| formula | symmetry | case | functional | remark | result |
|---|---|---|---|---|---|
| orthorhombic ScNb2VB4 | No. 38 | - | GGA-PBE | - | N(E) within ~0.2 eV of EF 0.472 states/eV per atom; Hill shear modulus 171.3 GPa; Young's modulus (Voigt–Reuss–Hill average) 407.4 GPa; Voigt-Reuss-Hill Poisson ratio ν_VRH 0.189; longitudinal sound velocity vl (polycrystalline) 8.615 km/s; S-wave velocity of the polycrystalline material 5.335 km/s |
| RuC2 | Pmmn | (100) surface, 6.4 Å film | r2SCAN+rVV10 | - | N(E) within ~0.2 eV of EF 0.597 states/eV per atom |
| monoclinic ZrTiSi4 (010) surface | No. 11 | 5.4 Å film | GGA-PBE | - | N(E) within ~0.2 eV of EF 0.533 states/eV per atom |
| tetragonal VTaC2 (110) surface | No. 123 | 6.5 Å film | r2SCAN+SOC | - | N(E) within ~0.2 eV of EF 0.616 states/eV per atom |
| W2MoSi6 | Fmmm | (100) surface, 9.1 Å film | r²SCAN | - | N(E) within ~0.2 eV of EF 0.449 states/eV per atom |
| Ga3Sn | - | (010) film, about 8 Å thick (on the ordered crystal's own axes), with Ge for the outermost Sn | GGA-PBE | doubtful | N(E) within ~0.2 eV of EF 0.247 states/eV per atom |
| orthorhombic Hf2ZrCN2 | No. 44 | - | GGA-PBEsol | - | N(E) within ~0.2 eV of EF 0.263 states/eV per atom |
| tetragonal TiAu4 (110) surface | No. 87 | 4.6 Å film | r²SCAN | - | N(E) within ~0.2 eV of EF 0.776 states/eV per atom |
| C14 SrMg2 (10-10) surface | No. 194 | 16.7 Å film | GGA-PBEsol | - | N(E) within ~0.2 eV of EF 0.837 states/eV per atom |
| tetragonal HfWO4 (100) surface | No. 119 | 8.1 Å film | vdW-DF-cx | - | N(E) within ~0.2 eV of EF 0.478 states/eV per atom |
| orthorhombic MoPt2 (001) surface | No. 71 | 4.2 Å film | GGA-PBE | - | N(E) within ~0.2 eV of EF 1.975 states/eV per atom |
| tetragonal Fe4Co (001) surface | No. 139 | 7.0 Å film | LDA | - | N(E) within ~0.2 eV of EF 1.271 states/eV per atom; spin polarization around the Fermi energy -63.16 %; highest spin moment of any atom 2.799 Bohr magnetons |
| IrCoAl2 | - | (110) film, about 8 Å thick | r²SCAN | - | N(E) within ~0.2 eV of EF 0.550 states/eV per atom |
| YPt2Si2 | P4/nmm | (100) surface, 6.3 Å film | GGA-PBE | - | N(E) within ~0.2 eV of EF 0.707 states/eV per atom |
| TaN | - | (10-10)-oriented film, about 8 Å thick, with Nb for the outermost Ta | GGA-PBE | - | N(E) within ~0.2 eV of EF 0.424 states/eV per atom |
| tetragonal Pt2Si | - | - | GGA-PBE | - | N(E) within ~0.2 eV of EF 0.247 states/eV per atom; mean magnitude of the group velocity on the Fermi surface 10.56 10⁵ m/s |